Simulation summary

HSE06 with spin–orbit coupling run on Se (C222_1) finished: undoped carriers of each sign (900 K) = 1.2e+15 per cm³
r²SCAN with spin–orbit coupling run on MgP2O6 (C2/c), negative charge carriers (e⁻) finished: Seebeck coefficient at 300 K (doping 1e+18 per cm³) = -408 μV/K, Seebeck coefficient at 300 K (doping 1e+19 per cm³) = -217 μV/K, Seebeck coefficient at 300 K (doping 1e+20 per cm³) = -70 μV/K
PBEsol+U run on MgNiP2O7 (C2) (remark: signs depend on the cell's orientation) finished: piezoelectric strain coefficient (d34) = 2.8 pC/N, piezoelectric strain coefficient (d36) = 4.2 pC/N
r²SCAN with spin–orbit coupling run on zinc phosphide (ZnP4) (P4_12_12), positive charge carriers (holes) (remark: The undoped crystal's own electrons and holes change the coefficient by 10 μV/K or more up to 10¹⁸ per cm³ at 900 K, and the second set's often at heavier doping and lower temperature too. Those values hang on the gap, and on giving electrons and holes the same relaxation time. r2SCAN usually makes a gap too narrow. HSE06 gives these bands a gap of 1.55 eV) finished: Seebeck coefficient at 900 K (doping 1e+18 per cm³) = 528 μV/K, Seebeck coefficient at 900 K (doping 1e+19 per cm³) = 586 μV/K, Seebeck coefficient at 900 K (doping 1e+20 per cm³) = 392 μV/K, Seebeck coefficient at 900 K (doping 1e+21 per cm³) = 194 μV/K